r2SCAN gives a neutral Pt interstitial in Ba2Pt6SnGe [C2/m] (30-atom cell, from the pure elements) a ΔE_f of 0.72 eV.